1. Ti3TaIn2 in P4/mmm, at 10 GPa: SCAN+rVV10 volume 16.9 Å³ per atom
2. KRbMg2Bi2 in P4mm: PET-MAD-S 1.6 (machine-learned potential) maximum zone-centre phonon frequency ω_max of the modelled cell 257.3 cm^-1, formation energy referenced to the P4/nmm phases of RbMgBi and KMgBi 2.001 meV/atom
3. Mo1 Ta2 Zn1 in P4/mmm: GGA-PBEsol ΔHf -0.07 eV atom⁻¹
4. ordered Sc0.25In0.25Al0.5N in R-3m, -2.4% biaxial strain in the (0001) plane: r²SCAN+rVV10 theoretical band gap 1.69 eV
5. LaAl2C2 in P-3m1: rMS-RPBEl theoretical band gap 0.00 eV
6. MnHfO3 in R-3: vdW-DF2 (remark: doubtful: it includes the strain energy of another functional's geometry) ΔHf -3.09 eV atom⁻¹
7. O4 Zn2 Zr1 in C2/m: r²SCAN calculated density 5.226 g/cm3, average nearest-neighbor distance 1.950 Å, a 11.09 Å, b-axis lattice constant 3.281 Å, length of lattice vector c 5.221 Å, conventional unit-cell parameter β 107.0 degrees
8. ordered GaSe0.5S0.5 in P3m1: rVV10 lowest zone-center optical phonon frequency (negative if imaginary) 20.95 cm^-1